First-principles data

1. Ag<sub>3</sub>Cu<sub>5</sub> in Cm: DFT-HSE06 density of states within about 0.2 eV of the Fermi energy 0.228 states/eV per atom
2. ordered AlP<sub>0.5</sub>As<sub>0.5</sub> in Pmn2<sub>1</sub>, uniaxial strain ε = +1.2% along [010]: DD-r2SCANH computed lowest direct bandgap 2.578 eV
3. Ti2CoIrGe2 in Pmc21: DFT (LDA) density of states within about 0.4 eV of the Fermi energy 0.738 states/eV per atom
4. Fe4CoNi2 in Fmm2, +2% biaxial strain in the (001) plane: DFT-PBEsol density of states within about 0.2 eV of the Fermi energy 0.937 states/eV per atom, spin polarisation near the Fermi level -31.30 %, maximum atom-resolved spin moment 2.665 μ_B, strain energy E<sub>s</sub> 8.853 meV atom⁻¹, average in-plane normal stress (+ tensile, − compressive) 6.447 GPa
5. C<sub>5</sub>NbSi<sub>3</sub>W in P3m1: PET-OMat-S (machine-learned potential) polycrystalline shear modulus in the Voigt-Reuss-Hill approximation 89.38 GPa, polycrystalline Young's modulus (Hill) 232.6 GPa, single-crystal elastic constant C11 333.8 GPa, single-crystal elastic constant C12 108.5 GPa, single-crystal elastic constant C13 117.0 GPa, single-crystal elastic constant C33 411.7 GPa
6. Au<sub>3</sub>BiGaSb in P2<sub>1</sub>/m: DFT-HSE06 (remark: doubtful: it includes the strain energy of another functional's geometry) E<sub>f</sub> 0.0 eV/atom
7. ordered HgS<sub>0.25</sub>Te<sub>0.75</sub> in P-43m, (001)-plane biaxial strain: +1.5%, cell clamped out of plane: DFT-r2SCAN strain energy E<sub>s</sub> 3.953 meV atom⁻¹, average in-plane normal stress (+ tensile, − compressive) 1.270 GPa
8. MoO<sub>6</sub>Sr<sub>3</sub> in C2/m, uniaxial strain ε = -2.25% along [010]: GW (G0W0 from r2SCAN) computed energy band gap 3.9 eV